| Crystal | Space group | Method | Result |
|---|---|---|---|
| Sr2UPuO6 | P21/c | r2SCAN+U | U 6d electron count per atom (filled states) 1.7; occupied U 6d band centre relative to the VBM -5.05 eV; U 5f electron count per atom (filled states) 2.6; occupied U 5f band centre relative to the VBM -2.66 eV; Pu 6d electron count per atom (filled states) 1.2; occupied Pu 6d band centre relative to the VBM -4.64 eV |
| cubic Ni2GaAl | Fm-3m | DFT-r2SCAN | Ni 3d electron count per atom (filled states) 9.0; centre of gravity of the occupied Ni 3d states with respect to the Fermi energy -2.30 eV; Ga 4s electron count per atom (filled states) 1.1; centre of gravity of the occupied Ga 4s states with respect to the Fermi energy -8.05 eV; Ga 4p electron count per atom (filled states) 2.5; centre of gravity of the occupied Ga 4p states with respect to the Fermi energy -4.67 eV |
| monoclinic BaGeS3 | P21/c | r2SCAN+rVV10 | Ba 5p electron count per atom (filled states) 6.0; occupied Ba 5p band centre relative to the VBM -11.78 eV; Ge 4s electron count per atom (filled states) 1.2; occupied Ge 4s band centre relative to the VBM -9.77 eV; Ge 4p electron count per atom (filled states) 2.2; S 3p electron count per atom (filled states) 4.8 |
| tetragonal Sc2MnPd9 | P4/mmm | DFT-r2SCAN | Sc 3d electron count per atom (filled states) 1.7; centre of gravity of the occupied Sc 3d states with respect to the Fermi energy -2.63 eV; Mn 3d electron count per atom (filled states) 5.4; centre of gravity of the occupied Mn 3d states with respect to the Fermi energy -2.99 eV; Pd 4d electron count per atom (filled states) 9.4; centre of gravity of the occupied Pd 4d states with respect to the Fermi energy -2.72 eV |
| beta-tripotassium hexafluoroaluminate | I4/m | DFT-r2SCAN | K 3p electron count per atom (filled states) 6.0; occupied K 3p band centre relative to the VBM -9.71 eV; Al 3p electron count per atom (filled states) 0.5; occupied Al 3p band centre relative to the VBM -2.58 eV; F 2p electron count per atom (filled states) 5.8; occupied F 2p band centre relative to the VBM -1.28 eV |
| Ca5P3F | P63/mcm | DFT-r2SCAN | P 3p electron count per atom (filled states) 5.0; occupied P 3p band centre relative to the VBM -2.37 eV; F 2p electron count per atom (filled states) 5.8; occupied F 2p band centre relative to the VBM -7.33 eV |
| RbLaO2 | P63/mmc | DFT-r2SCAN | Rb 4p electron count per atom (filled states) 5.9; occupied Rb 4p band centre relative to the VBM -10.10 eV; La 5d electron count per atom (filled states) 1.2; occupied La 5d band centre relative to the VBM -1.36 eV; La 4f electron count per atom (filled states) 0.2; occupied La 4f band centre relative to the VBM -0.55 eV |
| tetragonal ScTiRh2 | P4/mmm | DFT-r2SCAN | Sc 3d electron count per atom (filled states) 1.8; centre of gravity of the occupied Sc 3d states with respect to the Fermi energy -2.71 eV; Ti 3d electron count per atom (filled states) 2.7; centre of gravity of the occupied Ti 3d states with respect to the Fermi energy -2.99 eV; Rh 4d electron count per atom (filled states) 8.4; centre of gravity of the occupied Rh 4d states with respect to the Fermi energy -3.32 eV |
| Ra2PuO2(PO4)2 | C2/m | r2SCAN+U | O 2p electron count per atom (filled states) 4.9; occupied O 2p band centre relative to the VBM -2.45 eV |
| tetragonal La3Co2Ga2N3 | I4/mmm | DFT-r2SCAN | La 5d electron count per atom (filled states) 1.6; centre of gravity of the occupied La 5d states with respect to the Fermi energy -2.52 eV; La 4f electron count per atom (filled states) 0.2; centre of gravity of the occupied La 4f states with respect to the Fermi energy -2.10 eV; Co 3d electron count per atom (filled states) 7.8; centre of gravity of the occupied Co 3d states with respect to the Fermi energy -1.80 eV |
| monoclinic Ba4Pt2Au5 | P2/m | DFT-r2SCAN | Ba 5p electron count per atom (filled states) 6.0; centre of gravity of the occupied Ba 5p states with respect to the Fermi energy -13.77 eV; Pt 5d electron count per atom (filled states) 9.4; centre of gravity of the occupied Pt 5d states with respect to the Fermi energy -2.59 eV; Au 5d electron count per atom (filled states) 9.8; centre of gravity of the occupied Au 5d states with respect to the Fermi energy -4.33 eV |
| tetragonal LaCuGeF | P4/nmm | DFT-r2SCAN | Ge 4s electron count per atom (filled states) 1.4; centre of gravity of the occupied Ge 4s states with respect to the Fermi energy -8.71 eV; Ge 4p electron count per atom (filled states) 3.2; centre of gravity of the occupied Ge 4p states with respect to the Fermi energy -2.55 eV; F 2p electron count per atom (filled states) 5.5; centre of gravity of the occupied F 2p states with respect to the Fermi energy -7.22 eV |
| orthorhombic LaMg10Zn2 | Fmmm | DFT-r2SCAN | La 5d electron count per atom (filled states) 3.3; centre of gravity of the occupied La 5d states with respect to the Fermi energy -1.30 eV; La 4f electron count per atom (filled states) 0.1; centre of gravity of the occupied La 4f states with respect to the Fermi energy -0.95 eV; Zn 3d electron count per atom (filled states) 10; centre of gravity of the occupied Zn 3d states with respect to the Fermi energy -7.48 eV |
| tetragonal Sr2TiRh4As3 | P-4m2 | DFT-r2SCAN | As 4p electron count per atom (filled states) 3.8; centre of gravity of the occupied As 4p states with respect to the Fermi energy -4.17 eV |
| monoclinic Sr3LaY2Te6 | C2/m | r2SCAN+rVV10 | Te 5p electron count per atom (filled states) 4.9; centre of gravity of the occupied Te 5p states with respect to the Fermi energy -4.07 eV |
| LaFe6Al6 | Immm | DFT-r2SCAN | La 5d electron count per atom (filled states) 2.8; centre of gravity of the occupied La 5d states with respect to the Fermi energy -2.50 eV; La 4f electron count per atom (filled states) 0.2; centre of gravity of the occupied La 4f states with respect to the Fermi energy -1.66 eV; Fe 3d electron count per atom (filled states) 6.8; centre of gravity of the occupied Fe 3d states with respect to the Fermi energy -2.40 eV |
| PbY2CoO6 | P21/c | r2SCAN+U | Pb 6s electron count per atom (filled states) 0.9; occupied Pb 6s band centre relative to the VBM -7.83 eV; Pb 6p electron count per atom (filled states) 0.9; occupied Pb 6p band centre relative to the VBM -4.21 eV; Y 4d electron count per atom (filled states) 1.2; occupied Y 4d band centre relative to the VBM -3.30 eV |
| La2Pd2Bi | P4/mbm | r2SCAN+rVV10 | Bi 6s electron count per atom (filled states) 1.6; centre of gravity of the occupied Bi 6s states with respect to the Fermi energy -10.98 eV; Bi 6p electron count per atom (filled states) 3.5; centre of gravity of the occupied Bi 6p states with respect to the Fermi energy -2.59 eV |
| hexagonal Dy3NiGaS7 | P63 | DFT-r2SCAN | S 3p electron count per atom (filled states) 4.7; occupied S 3p band centre relative to the VBM -2.49 eV |
| cubic LiBa4Pa3S12 | Im-3m | r2SCAN+rVV10 | Ba 5p electron count per atom (filled states) 6.0; occupied Ba 5p band centre relative to the VBM -13.10 eV; Pa 6d electron count per atom (filled states) 3.0; Pa 5f electron count per atom (filled states) 1.8; occupied Pa 5f band centre relative to the VBM -1.45 eV; S 3p electron count per atom (filled states) 4.7 |
| triclinic C36H26Cl2N2O8 | P-1 | r2SCAN+rVV10 | C 2p electron count per atom (filled states) 2.6; occupied C 2p band centre relative to the VBM -5.13 eV; H 1s electron count per atom (filled states) 0.6; occupied H 1s band centre relative to the VBM -6.32 eV; O 2p electron count per atom (filled states) 4.7; occupied O 2p band centre relative to the VBM -3.55 eV |
| orthorhombic K3WO(SH)S3 | Pmn21 | r2SCAN+rVV10 | K 3p electron count per atom (filled states) 6.0; occupied K 3p band centre relative to the VBM -12.39 eV; W 5d electron count per atom (filled states) 4.1; occupied W 5d band centre relative to the VBM -3.51 eV; O 2p electron count per atom (filled states) 4.7; occupied O 2p band centre relative to the VBM -3.58 eV |
| triclinic C6H12CuN6O10 | P-1 | r2SCAN+U+rVV10 | N 2p electron count per atom (filled states) 3.3; occupied N 2p band centre relative to the VBM -6.21 eV; H 1s electron count per atom (filled states) 0.5; occupied H 1s band centre relative to the VBM -7.07 eV |
| Y2Zr4Ga3N3 | C2/c | DFT-r2SCAN | Y 4d electron count per atom (filled states) 1.8; centre of gravity of the occupied Y 4d states with respect to the Fermi energy -2.75 eV; Zr 4d electron count per atom (filled states) 2.7; centre of gravity of the occupied Zr 4d states with respect to the Fermi energy -2.89 eV; Ga 4s electron count per atom (filled states) 1.1; centre of gravity of the occupied Ga 4s states with respect to the Fermi energy -6.51 eV |
| rhombohedral K3Pt2O6 | R-3 | DFT-r2SCAN | K 3p electron count per atom (filled states) 6.0; centre of gravity of the occupied K 3p states with respect to the Fermi energy -12.88 eV; Pt 5d electron count per atom (filled states) 7.5; centre of gravity of the occupied Pt 5d states with respect to the Fermi energy -4.11 eV; O 2p electron count per atom (filled states) 4.9; centre of gravity of the occupied O 2p states with respect to the Fermi energy -3.20 eV |
| Ba2AgZnN | P21/m | r2SCAN+rVV10 | N 2p electron count per atom (filled states) 4.7; centre of gravity of the occupied N 2p states with respect to the Fermi energy -2.21 eV |
| perovskite TlCoF3 | - | r2SCAN+U | Tl 6s electron count per atom (filled states) 1.9; occupied Tl 6s band centre relative to the VBM -2.17 eV; Tl 6p electron count per atom (filled states) 0.5; occupied Tl 6p band centre relative to the VBM -3.83 eV; Co 3d electron count per atom (filled states) 7.1; occupied Co 3d band centre relative to the VBM -2.21 eV |
| orthorhombic Cs2LiScSb2 | Ibam | r2SCAN+rVV10 | Cs 5p electron count per atom (filled states) 6.0; occupied Cs 5p band centre relative to the VBM -9.57 eV; Sc 3d electron count per atom (filled states) 1.7; occupied Sc 3d band centre relative to the VBM -1.20 eV; Sb 5s electron count per atom (filled states) 1.7; occupied Sb 5s band centre relative to the VBM -8.06 eV |
| NbTcS4 | Pm | r2SCAN+rVV10 | Nb 4d electron count per atom (filled states) 4.1; Tc 4d electron count per atom (filled states) 5.6; occupied Tc 4d band centre relative to the VBM -3.51 eV; S 3p electron count per atom (filled states) 4.3; occupied S 3p band centre relative to the VBM -3.82 eV |
| tetragonal BaPd2SnSe4 | I-42m | r2SCAN+rVV10 | Sn 5p electron count per atom (filled states) 2.0; Se 4p electron count per atom (filled states) 4.7; centre of gravity of the occupied Se 4p states with respect to the Fermi energy -3.60 eV |
| orthorhombic RbGaH2 | Pnma | DFT-r2SCAN | Rb 4p electron count per atom (filled states) 6.0; occupied Rb 4p band centre relative to the VBM -12.28 eV; Ga 4s electron count per atom (filled states) 1.0; occupied Ga 4s band centre relative to the VBM -7.05 eV; Ga 4p electron count per atom (filled states) 2.4; occupied Ga 4p band centre relative to the VBM -2.86 eV |
| Pd2AgAu3 | Fddd | DFT-r2SCAN | Pd 4d electron count per atom (filled states) 9.5; centre of gravity of the occupied Pd 4d states with respect to the Fermi energy -2.12 eV; Ag 4d electron count per atom (filled states) 9.9; centre of gravity of the occupied Ag 4d states with respect to the Fermi energy -4.42 eV; Au 5d electron count per atom (filled states) 9.8; centre of gravity of the occupied Au 5d states with respect to the Fermi energy -4.12 eV |